Simulation summary

hydroxylated monoclinic HfO<sub>2</sub> (001) surface with a bridging-OH density of 7.6 nm⁻², recoil ejection of O from the surface, oxygen at a depth of 0.78 Å from the slab's highest atom, attached through 2 O–Hf bonds, recoiling perpendicularly outward, 0 K, 1.06 nm² cell | DFT (r2SCAN) | mean O–Hf anchoring bond length, pre-kick 1.98 Å | QTAIM charge of the kicked O atom prior to the kick -1.24 e | mean Bader charge on the bonded Hf neighbors before the kick 2.61 e